Computed values

## SiF(a) + H(a) → HF(a) + Si(a) on Ir(100)
rev-vdW-DF2 results
F-Si distance in the transition state (breaking bond): 2.00 Å
F-H distance in the transition state (forming bond): 1.07 Å
magnitude of the transition state's imaginary frequency (rigid slab): 418 cm-1
net Bader charge on the adsorbate in the transition state: 1.04 e
zero-point correction to the forward barrier: -0.03 eV

## splitting of adsorbed SiClF into adsorbed SiCl and one fluorine adatom on the silicon-terminated (210) face of HfSi (axis lengths b < c < a)
rev-vdW-DF2 results
F-Si distance in the transition state (breaking bond): 2.29 Å
magnitude of the transition state's imaginary frequency (rigid slab): 167 cm-1
net Bader charge on the adsorbate in the transition state: -0.93 e
zero-point correction to the forward barrier: -0.04 eV